DFT results

crystal, system, theory, remark, result
fragmentation of surface-bound Mo(NH₂)(CO)₂ into surface-bound Mo(NH₂)(CO) and CO on the (001) face of beta-Mo₂N terminated by molybdenum and nitrogen, -, rev-vdW-DF2, this method missed its lab check; the surface itself rearranges, "E_TS − E_IS, with the adsorbed reactant as initial state 0.99 eV"
"ZrO₂:Gd,Nb (6.25 and 6.25 cat%, respectively) in the monoclinic P21/c phase", "stress-free, one quasi-random Zr28Gd2Nb2O64 cell", r2SCAN+rVV10, not checked against measurements, "energy difference from the polar Pca2_1 phase, E − E(Pca2_1) -24.8 meV per formula unit"
"H₃PO₄-assisted Si(NH₂)₂(OH)-NHSiH₃ + H2O reaction (aqueous Si–N cleavage, silicon nitride cluster model)", "3 further explicit waters, etchant at 1 mol/L, associative path", LC-ωPBE-D3(BJ)/SMD//B3LYP-D4, "this method missed its lab check; the change with temperature is unreliable; probably overstates the barrier, as another protonated group would leave first; ωB97M-V's Si-N barriers are far below those from measured etch rates", "log₁₀(k_TST/s⁻¹) per bond (80 °C, [etchant] = 1 M) 5.7; log₁₀(k_TST/s⁻¹) per bond (160 °C, [etchant] = 1 M) 7.1"
clean Si(001)-(2×1) with a top layer of As, "reaction Ge (adatom) + As (top layer) → Ge (top layer) + As (adatom) (incorporation of an adatom), 2.36 nm² cell", r2SCAN+rVV10, includes a rearrangement of the surface, mean germanium–host bond length with germanium in the outermost layer 2.45 Å
Ti(OEt)4 adsorbed on bare C54-TiSi2(001), "coverage 0.64 per nm², intact", optB88-vdW, "not checked against measurements; the thin slab distorts; counts from the monomer, though the vapour can be largely dimers; the surface is metastable, as it has a lower form", "energy of adsorption, negative when adsorption is favorable -3.92 eV"
gas-phase reaction Al(CH3CH(CH3)O)(CH3)2 + Si(OCH3)(OSiH3)3 → Al(OSi(OSiH3)3)(CH3)2 + CH3CH(CH3)OCH3, second reactant: a molecular model of a methoxy group; surface modeled: silica, ωB97M-V//ωB97X-D3(BJ), not checked against measurements, ΔH‡(298 K) relative to separated reactants on the singlet surface 113.6 kJ/mol
the gas-phase dissociative electron attachment e⁻ + NbOBr → NbBr⁻ + O, -, B2GP-PLYP-D3(BJ)//ωB97X-D3(BJ), not checked against measurements; a ground state's spin is unsure, reaction threshold energy from thermochemistry at 0 K 6.66 eV
Si–N bond cleavage by aqueous OH⁻ in the silicon nitride cluster model Si(OH)₃-NHSi(OH)₃, "3 further explicit waters, etchant at 1 mol/L, associative path", LC-ωPBE-D3(BJ)/SMD//B3LYP-D4, this method missed its lab check, free energy of the product complex with respect to the isolated reactants at 25 °C -55.2 kJ/mol
elementary step Al(CH₃CH(CH₂)CH₃)F* → F* + Al(CH₃CH(CH₂)CH₃)* on the Al/Ni termination of NiAl(110), -, RPBE//rev-vdW-DF2, the top lies below the separated reactants or products, "E_TS − E_IS, with the adsorbed reactant as initial state 0.61 eV"
bare Ru(0001) surface, "reaction Hf(NEtMe)4 → Hf(NEtMe)3* + NEtMe* (Hf(NEtMe)4 = tetrakis(ethylmethylamido)hafnium) at a full inhibitor layer of aniline (bound by aniline → C6H6N* + ½ H2; 1.9 per nm²), 1.57 nm² cell, gas at 10 Pa", transition-state theory on optB88-vdW//r2SCAN+rVV10, not checked against measurements; with estimated vibrations, log10 of the rate constant from the adsorbed state in s⁻¹ at 250 °C -6.6
amorphous SiO₂ with 4.1 OH groups/nm², "C atom (in CH3Al; bonded to 3 H and Al) of the adsorbed product of the step O-H* + O-AlMe2* → (O)2AlMe* + CH4 (earlier: AlMe3 monomer binds at O-H and loses Me as CH4), coverage 0.69 per nm²", HSE06 ΔSCF on r2SCAN+rVV10 geometries, "its lab check passed, but had no case like this; one small patch, and a learned potential made the glass; the surface is metastable, as it has a lower form; the product may have lower forms", "C 1s core ionization energy (relative to the vacuum level of the surface with no adsorbate, calibrated using one experimental peak) 290.19 eV"
InAs (F-43m) with Si on 3.12% of the As sites (5.6×10²⁰ cm⁻³), "periodic array of neutral dopants, at the undoped r2SCAN+rVV10 lattice, no spin-orbit coupling", r2SCAN, not checked against measurements, "distance of E_F below the VB edge (undoped host, equal number of holes, jellium countercharge) 0.181 eV"